First-principles data

r2SCAN run on BN, Ge(B) in a sheet, 1 in 16 finished: net spin moment of the cell = 1 μB, largest spin moment on one atom = 0.311 μB
PBE run on ordered In0.5Ga0.25Al0.25N (space group Pm), Mg(Al), 1 in 4 (remark: doubtful) finished: net spin moment of the cell = 0.290 μB, largest spin moment on one atom = 0.028 μB
optB88-vdW run on CaMgCl4 (space group C2/m), Se(Cl) (next to 1 Ca and 2 Mg), 1 in 24 finished: net spin moment of the cell = 1 μB, largest spin moment on one atom = 0.470 μB
r2SCAN run on RbSO2F (space group P21/m), H(O), 12.5% H finished: net spin moment of the cell = 1 μB, largest spin moment on one atom = 0.366 μB
PBEsol run on Cs2AgBiF6 (space group Fm-3m), neutral V(Cs), 30-atom cell (remark: doubtful) finished: net spin moment of the cell = 0.247 μB, largest spin moment on one atom = 0.055 μB
r2SCAN+D3(BJ) run on TiSnSe4 (space group P3m1), Cl substituting for Se (site 3 of 4), 1 in 16 (remark: doubtful) finished: net spin moment of the cell = 0.002 μB, largest spin moment on one atom = 0.002 μB
LDA run on CsCu2Br3 (space group Cmcm), neutral V(Cs), 24-atom cell finished: net spin moment of the cell = 1 μB, largest spin moment on one atom = 0.081 μB
PBEsol run on thortveitite-type Sc2Si2O7, neutral V(Sc), 33-atom cell finished: net spin moment of the cell = 3 μB, largest spin moment on one atom = 0.381 μB
HSE06 run on TiV3O8 (space group P2/m), P(O) (site 3 of 4), 12.5% P finished: net spin moment of the cell = 4 μB, largest spin moment on one atom = 1.404 μB
PBEsol run on GaAlO3 (space group R-3), Cd(Ga), 1 in 8 finished: net spin moment of the cell = 1 μB, largest spin moment on one atom = 0.105 μB
PBE run on ordered Ga0.75Al0.25P0.75As0.25 (space group R3m), neutral V(Al), 32-atom cell (remark: doubtful) finished: net spin moment of the cell = 0.969 μB
r2SCAN run on Na2MoO4 (space group Fd-3m), Nb substituting for Mo, 1 in 8 finished: net spin moment of the cell = 1 μB, largest spin moment on one atom = 0.203 μB
r2SCAN run on GaP (space group P3m1), Pb(Ga), 1 in 18 (remark: doubtful: the moment doesn't fit the electron count, so bands are partly filled on this k-mesh) finished: net spin moment of the cell = 0.500 μB, largest spin moment on one atom = 0.044 μB
WC run on LaBi2FeO6 (space group R3), neutral O vacancy (4-fold site), 30-atom cell finished: net spin moment of the cell = 13 μB, largest spin moment on one atom = 3.797 μB
PBEsol run on La5YO9 (space group R3), N(O) (site 2 of 5), 1 in 18 finished: net spin moment of the cell = 1 μB, largest spin moment on one atom = 0.552 μB
r2SCAN+rVV10 run on ordered In0.4Ga0.2Al0.4P (space group Cm), neutral V(In) (site 2 of 2), 30-atom cell (remark: doubtful: the moment doesn't fit the electron count, so bands are partly filled on this k-mesh) finished: net spin moment of the cell = 0.892 μB, largest spin moment on one atom = 0.326 μB